First-principles data

Crystal	System	Method	Remark	Quadrupolar coupling constant of ⁹¹Zr [MHz]	EFG asymmetry (V<sub>xx</sub> − V<sub>yy</sub>)/V<sub>zz</sub>
monoclinic ZrO<sub>2</sub>	Zr-site Si paired with Zr-site Si, charge -1, spin 1/2, about C1 symmetry, nucleus: Zr with 7 O at 2.07 to 2.26 Å, 3.37 Å from the atom with the most spin	HSE	not checked against measurements; this charge is never the stable one	-18.1	0.50